DFT results

- single Al atom on freestanding 1T-ZrS₂ monolayer with two S vacancies at nearest sites on opposite faces, where the adatom comes to rest: r²SCAN+rVV10 net atomic charge of Al from Bader analysis 0.62 e, d_min(Al–S) 2.33 angstrom, d_min(Al–Zr) 2.81 angstrom
- the Σ3 (110)/(114)[1-10] asymmetric tilt grain boundary in rock-salt TiC: r²SCAN (remark: not checked against measurements; may depend on the cell's size) GB energy 1.923 J m-2, area-normalized excess volume 0.24 angstrom
- gas-phase silylation RuCp2 + SiH4 → Ru(SiH3)Cp + CpH: ωB97X-D3(BJ) entropy change at 298 K and 1 bar from the separated reactants to the singlet activated complex of step 1 of 2 -122.9 J/(mol K), ZPE correction to the TS enthalpy relative to the isolated reactants (singlet surface, step 1 of 2) 4.1 kJ mol⁻¹
- surface-fluorinated monoclinic HfO₂(1̄11) (F coverage: 18.3 atoms/nm²), ligand transfer F* + NbCl5 → Cl* + NbFCl4, which hands Cl to a top Hf atom (originally bonded to 5 F and 3 O), in-plane supercell area: 1.31 nm2: HSE06-D3(BJ)//r²SCAN+rVV10 (remark: r2SCAN+rVV10 missed its lab check on barriers; a higher saddle may lie on the way; the product has a lower form; the starting site has a lower form; the surface is metastable, as it has a lower form) maximum energy climb along the path through desorption, from any state to a later one 1.62 eV